monoclinic C2H4N2Te2 in No. 14 | rVV10 | formation enthalpy: 0.2 eV per atom
tetragonal Y5BSe4 in No. 87 | MACE-MPA-0 (machine-learned potential) | formation enthalpy: -1.6 eV per atom
Ti2VMoS8 in Pmm2 | rev-vdW-DF2 | formation enthalpy: -1.2 eV per atom
Cs3RbSe2 in I-42d | r²SCAN | formation enthalpy: -1.3 eV per atom
trigonal hafnium gallium arsenide (Hf6GaAs2) in No. 143 | PBEsol | formation enthalpy: -0.7 eV per atom
tetragonal Sr2HFBr2 in No. 115 | MS2 | formation enthalpy: -2.4 eV per atom
rhombohedral tin bismuth niobium oxide (Sn2BiNbO6) in No. 146 | optB88-vdW (remark: doubtful: it includes the strain energy of another functional's geometry) | formation enthalpy: -1.8 eV per atom
rhombohedral tungsten gallium carbide (W2GaC) in No. 166 | PBEsol | formation enthalpy: 0.1 eV per atom
Rb2MgBr2Cl2 in I4/mmm | r2SCAN+SOC | formation enthalpy: -2.1 eV per atom
rhombohedral titanium bismuth scandium oxide (TiBi2ScO6) in No. 146 | HSE06 | formation enthalpy: -2.2 eV per atom
tetragonal Ta-Zn-In compound TaZnIn2 in No. 123 | MACE-MPA-0 (machine-learned potential) | formation enthalpy: 0.2 eV per atom
trigonal titanium tin tantalum telluride (TiSnTaTe6) in No. 156 | optB88-vdW (remark: doubtful: it includes the strain energy of another functional's geometry) | formation enthalpy: -0.3 eV per atom
orthorhombic Ir-Pt-Ni compound Ir2PtNi in No. 25 | MACE-MPA-0 (machine-learned potential) | formation enthalpy: 0.0 eV per atom
orthorhombic Ta-W-Ru compound Ta6W5Ru in No. 71 | r²SCAN | formation enthalpy: -0.2 eV per atom
tetragonal Cr-Fe-Al compound Cr3FeAl4 in No. 123 | r2SCAN+rVV10 (remark: not the ground state) | formation enthalpy: -0.2 eV per atom
tetragonal Sr-Au-Zn-Ga compound Sr2Au3ZnGa4 in No. 115 | HSE06 | formation enthalpy: -0.5 eV per atom
rhombohedral sodium scandium indium chloride (Na2ScInCl6) in No. 146, R3 order with 38% unlike pairs | r²SCAN (remark: doubtful: it includes the strain energy of another functional's geometry) | formation enthalpy: -2.0 eV per atom
monoclinic Al3Cu2NiHfSc2 in No. 8 | PBEsol | formation enthalpy: -0.5 eV per atom
monoclinic Mn-Ru-Sn compound MnRu5Sn6 in No. 12 | PBEsol | formation enthalpy: -0.1 eV per atom
orthorhombic lithium mercury indium sulfide (LiHg2InS4) in No. 31 | PBEsol | formation enthalpy: -0.6 eV per atom
monoclinic Al7N2P2As3 in No. 8 | r2SCAN+rVV10 | formation enthalpy: -0.7 eV per atom
trigonal copper uranium fluoride (Cu2UF6) in No. 150 | r²SCAN | formation enthalpy: -2.6 eV per atom
tetragonal Hf-Ru-In compound Hf4Ru5In in No. 123 | vdW-DF3-opt2 (remark: doubtful: it includes the strain energy of another functional's geometry) | formation enthalpy: -0.7 eV per atom
cubic barium gallium niobium oxide (Ba2GaNbO6) in No. 225 | SCAN | formation enthalpy: -2.9 eV per atom